Computed values

With r2SCAN, we obtain for rhombohedral IGZO (R3m, rhombohedral) (remark: doubtful) a hole conductivity effective mass (directional harmonic mean) of 1.203 m_0.
Calculations on trigonal Mo₂W₂Se₇Te (P3m1, trigonal) (+2% (0001) biaxial strain) with GFN1-xTB (tight binding) yield a hole conductivity effective mass (directional harmonic mean) of 0.611 m_0, a total energy per atom referenced to zero strain of 7.945 meV atom⁻¹ and a mean in-plane stress (negative in compression) of 3.196 GPa.